[r²SCAN] zinc-blende SiGe, Znᵢ diffusion, an ordered alloy, path: the lowest for long-range travel, charge 0 (remark: not checked against measurements): migration energy E_m at ΔV/V_0 = -1.5% (hydrostatic) = 1.048 eV, migration energy E_m at ΔV/V_0 = +1.5% (hydrostatic) = 1.009 eV, activation energy for migration in the most favorable orientation, (001) biaxial strain of -2% = 1.032 eV, activation energy for migration in the most favorable orientation, (001) biaxial strain of +2% = 0.953 eV, migration energy at -1% strain under uniaxial stress along [110], most favorable orientation = 0.989 eV, migration energy at +1% strain under uniaxial stress along [110], most favorable orientation = 0.960 eV